Calculated properties

When an O atom (bonded to H and C; donating an H bond to O) of intact adsorbed HCOOH on monoclinic HfO$_{2}$(-111) hydroxylated to 2.3 bridged and 2.3 terminal OH groups/nm² (0.76 nm⁻² coverage) is calculated with PBEsol ΔSCF on r2SCAN+rVV10 geometries (remark: its lab check passed, but had no case like this; at best metastable, as a reacted form is lower), the core-level O 1s binding energy (from the vacuum level of the adsorbate-free surface, calibrated to one measured line) is 538.91 eV and the core-level O 1s binding-energy shift (relative to the substrate's own line) is 3.56 eV.
We ran PBEsol ΔSCF on r2SCAN+rVV10 geometries on a surface O atom (bonded to H and Si, and to B of the adsorbate; 0.3 Å below the adsorbate-free surface's top heavy atom) beside intact adsorbed BCl3 on dehydrated a-SiO$_{2}$ surface carrying free OH groups (1.4 per nm²) alongside strained, exposed Si atoms (0.69 nm⁻² coverage) (remark: its lab check passed, but had no case like this; one small patch, and a learned potential made the glass; the surface is metastable, as it has a lower form; at best metastable, as a reacted form is lower) and found that its core-level O 1s binding energy (from the vacuum level of the adsorbate-free surface, calibrated to one measured line) is 540.35 eV and its core-level O 1s binding-energy shift (relative to the substrate's own line) is 2.18 eV.
When a surface O atom (bonded to H and 2 Al; donating an H bond to O; 2.5 Å below the adsorbate-free surface's top heavy atom) beside intact adsorbed InMe3 on amorphous Al$_{2}$O$_{3}$ surface at a coverage of 7.2 OH per nm² (0.90 nm⁻² coverage) is calculated with PBEsol ΔSCF on r2SCAN+rVV10 geometries (remark: its lab check passed, but had no case like this; one small patch, and a learned potential made the glass; the surface is metastable, as it has a lower form; at best metastable, as a reacted form is lower; a bond of the surface opens), the core-level O 1s binding energy (from the vacuum level of the adsorbate-free surface, calibrated to one measured line) is 537.68 eV and the core-level O 1s binding-energy shift (relative to the substrate's own line) is 1.63 eV.